According to r2SCAN with spin-orbit coupling, Ca2Hf3Ta2O13 (P1) has a valley splitting Δ_v of the valence band edge at the r²SCAN level of 0.000 meV.